DFT results

We ran r2SCAN+rVV10 on dimethylbis(methylcyclopentadienyl)hafnium adsorbed on amorphous Ta$_{2}$O$_{5}$ with 4.7 OH/nm² (1.27 nm² cell) (remark: one patch of a glass that a learned potential made; the slab has a lower form) and found that its nearest-neighbor distance from the molecule's C to surface Ta is 2.66 angstrom and its q$_{Bader}$ of the adsorbed molecule is 0.14 e.
When aniline adsorbed on bare Ta(110) surface (1.23 nm² cell) is calculated with r2SCAN+rVV10, the nearest-neighbor distance from the molecule's C to surface Ta is 2.32 angstrom, the nearest-neighbor distance from the molecule's N to surface Ta is 2.31 angstrom, the max. intramolecular C-C elongation (adsorbed vs. gas phase) is 5 % and the q$_{Bader}$ of the adsorbed molecule is -1.30 e.